HSE06 run on zinc(II) selenide (ZnSe), selenium-site hydrogen (H_Se), charge state +1, H relaxed off-center finished: interatomic distance from H to each of its 2 nearest Zn among the neighbours of H and of its original site = 1.80 Å, H–Zn bond-stretching force constant k (2 closest Zn among the neighbours of H and of its original site) = 1.5 eV/Å², d(H–Zn) for the 3rd–4th closest Zn atoms among the neighbours of H and of its original site = 3.62 Å, radial force constant for the 3rd to 4th shortest H–Zn contacts (counting Zn atoms neighbouring H or its unrelaxed site) = -0.2 eV/Å²